## TaIrAl2 (I-4m2, #119), uniaxial [110] strain of +2.4%, laterally clamped
PBEsol results
electronic density of states at the Fermi level N(EF): 0.573 states/eV per atom
average vF: 3.429 10⁵ m/s
strain energy: 8.308 meV atom⁻¹
uniaxial tensile stress (negative in compression): 7.230 GPa

## Bi2RuFeO6 (R3, #146), +2% (0001) biaxial strain
PBE results
electronic density of states at the Fermi level N(EF): 0.434 states/eV per atom
spin polarization P close to the Fermi level: -99.68 %
maximum atom-resolved spin moment: 3.813 μB

## Ga2NSb (P3m1)
LDA (VWN) results
remark: doubtful
electronic density of states at the Fermi level N(EF): 0.384 states/eV per atom

## VNbN2 (P-6m2, #187), +1% (11-20) biaxial strain
PBEsol results
electronic density of states at the Fermi level N(EF): 0.304 states/eV per atom
average vF: 3.131 10⁵ m/s